Computed values

Formula & Symmetry & Method & Result \\
\hline
monoclinic ordered Ge₀.₆₂₅Si₀.₃₇₅ & Cm & SG4 & average volume per atom 21.4 Å³ per atom \\
tetragonal VTiSi & I4/mmm & DFT (PBEsol) & lowest q = 0 optical phonon frequency ν_opt (minus sign if imaginary) 138.7 cm^-1; phonon-induced electrical resistivity parallel to the basal plane at room temperature 33.61 μΩ cm; phonon-induced electrical resistivity in the c direction at room temperature 59.52 μΩ cm; electron-phonon coupling strength λ 0.535; mean free path of electrons at room temperature 3.052 nm \\